Calculated properties

Task: estimate the DFT-r2SCAN result for MgHf3Zr4N8 (space group R-3m).
Answer: Bader partial charge averaged over Mg sites 1.73 e, Bader partial charge averaged over Hf sites 2.16 e, Bader partial charge averaged over Zr sites 1.96 e and Bader partial charge averaged over N sites -2.01 e

Q: What does r2SCAN+U+rVV10 give for vacancy-ordered double perovskite Cs2CrI6 (space group Fm-3m)?
A: The Bader partial charge averaged over Cs sites is 0.82 e, the Bader partial charge averaged over Cr sites is 1.26 e and the Bader partial charge averaged over I sites is -0.48 e.

Task: estimate the r2SCAN+rVV10 result for RbAg2NbCl8 (space group P-1).
Answer: Bader partial charge averaged over Rb sites 0.89 e, Bader partial charge averaged over Ag sites 0.62 e, Bader partial charge averaged over Nb sites 2.42 e and Bader partial charge averaged over Cl sites -0.57 e

Task: estimate the DFT-r2SCAN result for CaPdAl (space group Pbcm).
Answer: Bader partial charge averaged over Ca sites 1.34 e, Bader partial charge averaged over Pd sites -2.34 e and Bader partial charge averaged over Al sites 1.00 e

Task: estimate the DFT-r2SCAN result for K3Tm(PO4)2 (space group P21/m).
Answer: Bader partial charge averaged over K sites 0.86 e, Bader partial charge averaged over Tm sites 2.32 e, Bader partial charge averaged over P sites 3.86 e and Bader partial charge averaged over O sites -1.58 e

Q: What does r2SCAN+rVV10 give for ordered Mg0.25Cd0.5Zn0.25Se (space group I-4)?
A: The Bader partial charge averaged over Mg sites is 1.64 e, the Bader partial charge averaged over Cd sites is 0.81 e, the Bader partial charge averaged over Zn sites is 0.84 e and the Bader partial charge averaged over Se sites is -1.03 e.

Q: What does DFT-r2SCAN give for Y2AgAu (space group Fm-3m)?
A: The Bader partial charge averaged over Y sites is 1.67 e, the Bader partial charge averaged over Ag sites is -1.35 e and the Bader partial charge averaged over Au sites is -1.99 e.

Task: estimate the DFT-r2SCAN result for Pd2Pt4Cu (space group C2/m).
Answer: Bader partial charge averaged over Pd sites 0.05 e, Bader partial charge averaged over Pt sites -0.12 e and Bader partial charge averaged over Cu sites 0.40 e

Task: estimate the DFT-r2SCAN result for La6AuZn5 (space group Immm).
Answer: Bader partial charge averaged over La sites 1.19 e, Bader partial charge averaged over Au sites -1.69 e and Bader partial charge averaged over Zn sites -1.09 e

Task: estimate the DFT-r2SCAN result for Sr2LaBiO6 (space group C2/m).
Answer: Bader partial charge averaged over Sr sites 1.63 e, Bader partial charge averaged over La sites 2.11 e, Bader partial charge averaged over Bi sites 2.58 e and Bader partial charge averaged over O sites -1.33 e

Task: estimate the DFT-r2SCAN result for TaV2Ga2 (space group C2/m).
Answer: Bader partial charge averaged over Ta sites 0.27 e, Bader partial charge averaged over V sites 0.51 e and Bader partial charge averaged over Ga sites -0.65 e

Q: What does r2SCAN+rVV10 give for Nb3WSe8 (space group Cm)?
A: The Bader partial charge averaged over Nb sites is 1.51 e, the Bader partial charge averaged over W sites is 1.18 e and the Bader partial charge averaged over Se sites is -0.72 e.